First-principles data

Crystal; Space group; System; Method; Remark; Result
(010)-oriented TiTaO4 surface; Cmmm, no. 65; d_slab = 13.5 Å; DFT-PBEsol; -; work function 4.32 eV
NaAg2CuI4; P-42m, no. 111; -; PET-MAD-S 1.6 (machine-learned potential); -; "Voigt–Reuss–Hill shear modulus 4.41 GPa; Young's modulus (Voigt–Reuss–Hill average) 12.50 GPa; largest normal-mode wavenumber at the simulation cell's Brillouin-zone center 171.5 cm^-1"
(111)-oriented CuAl3 surface; Pm-3m, no. 221; d_slab = 4.5 Å; DFT-PBEsol; doubtful; electronic density of states near the Fermi level (within about 0.2 eV) 0.680 states/eV per atom
(10-11)-oriented ilmenite-type cadmium titanium oxide surface; -; d_slab = 4.3 Å; DFT-PBEsol; -; E_vac − E_VBM 5.93 eV
(100)-oriented dipotassium trisulfide surface; Cmc21, no. 36; d_slab = 7.1 Å; DFT-PBEsol; -; calculated bandgap energy 1.69 eV
YAl2; Fd-3m; La substituting for Y, 1 in 8; DFT (r2SCAN); doubtful; electronic density of states near the Fermi level (within about 0.4 eV) 0.462 states/eV per atom
(001)-oriented LiAg2 surface; P2/m, no. 10; d_slab = 6.7 Å; DFT-PBE; doubtful; electronic density of states near the Fermi level (within about 0.2 eV) 0.330 states/eV per atom
CaCuAlSb2; P3m1; (11-20) surface, 8.8 Å film; DFT-PBEsol; -; "mean nearest-neighbour (NN) spacing 2.689 angstrom; geometric slab thickness excluding atomic radii 7.258 angstrom; minimum atomic pair distance r_min 2.522 angstrom"
Hf2Ti3CN4; R-3m; -; r²SCAN+SOC; -; electronic density of states near the Fermi level (within about 0.4 eV) 0.353 states/eV per atom
ordered InAs0.75P0.25; P-43m, no. 215; Ge_P, on 1 of 4 sublattice sites; DFT (LDA); doubtful: it includes the strain energy of another functional's geometry; substitution energy E_sub 1.09 eV
Sc4Au4Sn3Ge; P-43m; -; SCAN; -; CBM effective mass 0.58 mₑ
indium(II) sulfide; -; Te_S in a sheet, on 1 of 18 sublattice sites; DFT-PBEsol; doubtful; substitution energy E_sub 0.63 eV
BaSr2P2O8; R-3m, no. 166; neutral Va_Sr, 26-atom cell, chemical potentials of the pure elements; PET-OMat-S (machine-learned potential); -; E_f 8.97 eV
RuGe; Pm-3m; (110) surface, 8.5 Å film; rev-vdW-DF2; -; work function 5.13 eV
YScGaN3; P3m1, no. 156; Pb_Ga, on 1 of 4 sublattice sites; DFT-PBE; doubtful: it includes the strain energy of another functional's geometry; substitution energy E_sub 3.17 eV
ferroelectric lithium metatantalate; -; Pd_Li, on 1 of 8 sublattice sites; DFT (r2SCAN); -; substitution energy E_sub 5.63 eV